Calculated properties

Ru2MoSi6 in I4/mmm / r²SCAN / density 6.553 g/cm³ / mean distance to the nearest neighbour 2.494 Å / lattice constant a 3.225 Å / lattice constant c 22.74 Å / mean distance from the Ru site to its 10 nearest neighbours 2.574 Å
CsCl-type ruthenium aluminide, -0.8% uniaxial strain parallel to [001] / GGA-PBEsol / density 8.092 g/cm³ / mean distance to the nearest neighbour 2.575 Å / shortest distance from Al to its first shell of neighbours 2.575 Å / longest distance from Al to its first shell of neighbours 2.575 Å / mean transverse strain 0.256 % [expt.: unstrained RuAl (B2, Pm-3m): density 7.95 g/cm³]
Pb3Sn2O7 in Cmcm / r²SCAN / density 9.205 g/cm³ / mean distance to the nearest neighbour 2.169 Å / lattice constant a 20.91 Å / lattice constant b 5.817 Å / lattice constant c 5.759 Å / mean distance from the Pb site to its first shell of neighbours 2.726 Å
GeScSbS4 in I-4m2 / GGA-PBEsol / density 4.095 g/cm³ / mean distance to the nearest neighbour 2.588 Å / lattice constant a 5.312 Å / lattice constant c 10.56 Å / mean distance from the Sc site to its 6 nearest neighbours 2.622 Å